First-principles data

alpha-Ta2C (#164), biaxial ε∥ = +2%, (0001) plane
functional: DFT-PBEsol
lattice constant a: 3.160 angstrom
unit cell dimension c: 4.869 angstrom
mass density: 14.75 g cm⁻³
avg. NN distance rNN: 2.199 angstrom
shortest Ta–neighbor distance in the first coordination shell: 2.199 angstrom
longest Ta bond length in the first coordination shell: 2.199 angstrom
expt.: unstrained Ta2C (P-3m1): density 15.1 g/cm³ (298 K); unstrained Ta2C (anti-CdI2 type, P-3m1): a = 3.104, c = 4.939 Å (neutron powder diffraction)

fluorite ZrO2
functional: DFT-HSE06
calculated bandgap energy: 5.07 eV
expt.: band gap 5.8 eV (cubic fluorite, indirect)